Computed values

At the r²SCAN level, orthorhombic Ta$_2$CoP (Amm2) shows a states at the Fermi level of 0.80 per eV per atom.

According to r²SCAN+rVV10, tetragonal NiTh$_5$Se$_4$ (I4/m) has a states at the Fermi level of 0.65 per eV per atom.

At the r²SCAN level, cubic CaLaCuGa (F-43m) shows a states at the Fermi level of 0.73 per eV per atom.

According to r²SCAN, orthorhombic Y$_2$MnSi (Amm2) has a states at the Fermi level of 0.73 per eV per atom.